Task: estimate the r2SCAN+rVV10 result for Ca4LaAsTe4 (I4/m).
Answer: K0 45 GPa

Task: estimate the r2SCAN+rVV10 result for NdSI (Pca21).
Answer: K0 48 GPa

Q: What does DFT (PBEsol) give for Li3TiTaSi2O10 (Cmme)?
A: The K0 is 109 GPa.

Q: What does r2SCAN meta-GGA give for CdSc4Hf(AsO4)6 (Cm)?
A: The K0 is 160 GPa.

Q: What does r2SCAN meta-GGA give for AuMo2N3 (P-6m2)?
A: The K0 is 285 GPa.

Q: What does r2SCAN+D4 give for Li3SbTe3 (Pna21)?
A: The K0 is 18 GPa.

Q: What does r2SCAN meta-GGA give for Ti5NbC6 (C2/m)?
A: The K0 is 272 GPa.

Task: estimate the r2SCAN meta-GGA result for Zr9C6As4 (R-3m).
Answer: K0 176 GPa

Q: What does r2SCAN meta-GGA give for Hf2ON2 (C2/c)?
A: The K0 is 227 GPa.

Q: What does r2SCAN+rVV10 give for Cs2HfSBr4 (P4/mmm)?
A: The K0 is 18 GPa.

Task: estimate the r2SCAN meta-GGA result for Cs4BaCaH8 (Cmmm).
Answer: K0 15 GPa

Task: estimate the r2SCAN meta-GGA result for AlSi2S (P-3m1).
Answer: K0 36 GPa

Q: What does r2SCAN meta-GGA give for ScNiGa5 (P4/mmm)?
A: The K0 is 98 GPa.

Task: estimate the r2SCAN meta-GGA result for Mg9In2O12 (C2/m).
Answer: K0 152 GPa

Task: estimate the r2SCAN meta-GGA result for Sr3Ta4O12F2 (R-3m).
Answer: K0 145 GPa

Q: What does r2SCAN meta-GGA give for TaNb (P4/nmm)?
A: The K0 is 190 GPa.

Q: What does r2SCAN+rVV10 give for BiIn2O3ClF2 (Pbcm)?
A: The K0 is 80 GPa.

Q: What does r2SCAN+rVV10 give for BiSb3S6 (P21/m)?
A: The K0 is 35 GPa.

Task: estimate the r2SCAN meta-GGA result for Nd3InB24 (Im-3m).
Answer: K0 170 GPa

Q: What does r2SCAN+rVV10 give for LiMgMnIn13GaAs16 (P1)?
A: The K0 is 59 GPa.

Q: What does r2SCAN meta-GGA give for La4FeIr5 (Pbam)?
A: The K0 is 119 GPa.

Task: estimate the r2SCAN meta-GGA result for Mg6Zr21C26 (Fm-3m).
Answer: K0 187 GPa

Task: estimate the r2SCAN meta-GGA result for Sc9Co3Sn4 (Pm-3m).
Answer: K0 84 GPa

Task: estimate the r2SCAN meta-GGA result for Mg10In2O13 (P-1).
Answer: K0 152 GPa